Simulation summary

Q: What does GGA-PBEsol give for Pb at the In position (PbIn) in Nb3In (Pm-3n) (1/8 substitution)?
A: The substitution energy E_sub is 0.34 eV.